crystal; case; theory; remark; thermodynamic threshold (T = 0 K) [eV]
gas-phase dissociative ionization e⁻ + BCl3(NMe3) → BCl3⁺ + NMe3 + 2 e⁻; -; r2SCAN-D4//ωB97X-D3(BJ); not checked against measurements; 12.36
capture of a free electron by vapor-phase CF3SF5 with dissociation to SF5⁻ + CF3; parent molecule: trifluoromethylsulfur pentafluoride; ωB97M-V//ωB97X-D3(BJ); not checked against measurements; -1.30
the gas-phase dissociative ionization e⁻ + ZrCl(OH)2 → Zr(OH)2⁺ + Cl + 2 e⁻; -; CCSD(T)//ωB97X-D3(BJ); not checked against measurements; 11.63
SiBr⁺ formation from gas-phase SiOBr (e⁻ + SiOBr → SiBr⁺ + O + 2e⁻); -; B2GP-PLYP-D3(BJ)//ωB97X-D3(BJ); not checked against measurements; 12.84
SiH2(NC4H8)⁺ formation from gas-phase SiH3(NC4H8) (e⁻ + SiH3(NC4H8) → SiH2(NC4H8)⁺ + H + 2e⁻); ligand: pyrrolidino; ωB97M-V//ωB97X-D3(BJ); not checked against measurements; 9.86
gas-phase dissociative ionization e⁻ + Se(OH)(OMe) → Se(OH) + OCH3⁺ (rearranged) + 2 e⁻; -; PBE0-D3(BJ)//ωB97X-D3(BJ); not checked against measurements; 9.65
gas-phase dissociative ionization e⁻ + Si(O)MeCl → Si(O)Me + Cl⁺ + 2 e⁻; -; CCSD(T)//ωB97X-D3(BJ); not checked against measurements; 17.45
gas-phase ion-pair formation e⁻ + Pd(hfac)2 → Pd(hfac)⁺ + hfac⁻ + e⁻; hfac: hexafluoroacetylacetonato; ωB97M-V//ωB97X-D3(BJ); not checked against measurements; 8.22